Simulation summary

compound; space group; system; theory; remark; result
triclinic GaIn4Mg2; P1, no. 1; Sn_In defect (site 8 of 8), sublattice concentration 1/16; SG4; -; density of states within about 0.4 eV of the Fermi level 0.412 states/eV per atom
trigonal V7Ti5; P-3m1, no. 164; -; r²SCAN+SOC; -; density of states within about 0.4 eV of the Fermi level 1.923 states/eV per atom
monoclinic In3S4; C2/m, no. 12; -; DFT (LDA); -; density of states within about 0.4 eV of the Fermi level 0.183 states/eV per atom
tetragonal PdCo3Fe3; I4mm, no. 107; -; DFT-r2SCAN; -; "density of states within about 0.4 eV of the Fermi level 0.543 states/eV per atom; spin polarisation near the Fermi level -54.30 %; largest spin moment on one atom 3.058 μB"
cubic AuNi4Sc; F-43m, no. 216; neutral V_Ni defect, 24-atom simulation cell; r²SCAN+rVV10; -; "density of states within about 0.4 eV of the Fermi level 0.869 states/eV per atom; spin polarisation near the Fermi level -42.43 %; net spin moment of the cell 4.991 μB; largest spin moment on one atom 0.473 μB"
rhombohedral Al2Ti5C2N; R-3m, no. 166; -; DFT-r2SCAN; -; density of states within about 0.4 eV of the Fermi level 0.375 states/eV per atom
LaAgSb2; P4/nmm; neutral Sb vacancy (8-fold site), 32-atom cell; rev-vdW-DF2; doubtful; density of states within about 0.4 eV of the Fermi level 0.293 states/eV per atom
tetragonal Ru2VMg; P4/mmm, no. 123; -; DFT-r2SCAN; -; density of states within about 0.4 eV of the Fermi level 0.683 states/eV per atom
Hf4NbMoC6; Amm2; -; optB88-vdW; -; density of states within about 0.4 eV of the Fermi level 0.434 states/eV per atom
tetragonal Al4CuNi2Pt; P4mm, no. 99; Ge_Al defect (next to 6 Al and 8 Ni), sublattice concentration 1/16; optB86b-vdW; -; density of states within about 0.4 eV of the Fermi level 0.339 states/eV per atom
tetragonal GaV4Ge; P4/mmm, no. 123; As_Ge defect, sublattice concentration 1/4; DFT-HSE06; -; density of states within about 0.4 eV of the Fermi level 0.425 states/eV per atom
orthorhombic Au2ZrMg3; Pmc2_1, no. 26; -; HISS; -; density of states within about 0.4 eV of the Fermi level 0.402 states/eV per atom